Calculated properties

## SiO$_2$ (001) [P4$_1$2$_1$2] on a ferroelectric orthorhombic ZrO$_2$ (110) substrate, fit 2
r2SCAN+rVV10 with HSE06 band edges results
valence band offset of SiO$_2$ with respect to ZrO$_2$: 0.0736 eV
conduction band offset of SiO$_2$ with respect to ZrO$_2$: 2.13 eV